First-principles data

With r2SCAN+D3(BJ), we obtain for α-CuP2O4H4 a maximum local spin moment of 0.729 μB.